Simulation summary

We ran B3PW91 on Hg2MgS3 [#9] and found that its theoretical band gap is 1.91 eV. When ordered Sr3Si0.5Ge0.5O [#44] (under an applied pressure of 2 GPa) is calculated with revPBE0, the volume is 25.1 Å³/atom. We ran DFT (LDA) on GaGeSi2 [#8] and found that its volume is 18.5 Å³/atom. When AgNi4Sc [#216] is calculated with DFT (PBEsol), the longitudinal speed of sound in a polycrystal is 5.855 km/s, the transverse speed of sound in a polycrystal is 3.199 km/s and the elastic Debye temperature is 455.3 K. We ran DFT (r2SCAN) on B11 CuTi (sheared by +3% between the [100] and [001] axes) and found that its mean distance to the nearest neighbour is 2.551 Å, its shortest distance from Cu to its first shell of neighbours is 2.508 Å and its longest distance from Cu to its first shell of neighbours is 2.716 Å. When TiIr2Ga [P4/mmm] is calculated with PET-OMat-S (machine-learned potential), the shear modulus (Hill average) is 80.22 GPa, the Young's modulus (Hill average) is 213.8 GPa, the elastic constant C11 is 378.7 GPa, the elastic constant C12 is 108.9 GPa, the elastic constant C13 is 162.7 GPa and the elastic constant C33 is 296.7 GPa. We ran DD-r2SCANH on GaIn2P3 [#119] and found that its theoretical band gap is 1.63 eV. When CsRbCaCl2Br2 [I4mm] is calculated with DFT (LDA), the electron effective mass is 0.37 m_e. We ran DFT (r2SCAN) on B2C2Mg [#58] (sheared by +1.8% between the [010] and [001] axes) and found that its energy relative to the unstrained cell is 0.621 meV/atom and its shear stress is 1.202 GPa. We ran WC on CoZr2 [#139] and found that its density of states within about 0.2 eV of the Fermi level is 1.166 states/eV per atom, its mean Fermi velocity is 2.736 10⁵ m/s, its spin polarisation near the Fermi level is -15.29 % and its largest spin moment on one atom is 0.843 μB. When ordered In0.5Ga0.5P0.5As0.5 [#25] is calculated with DFT (LDA), the formation energy is -0.27 eV/atom. We ran DFT (r2SCAN) on CoFePbTa [#216] (remark: doubtful) and found that its lowest optical phonon at the zone centre (negative if imaginary) is 128.6 cm⁻¹.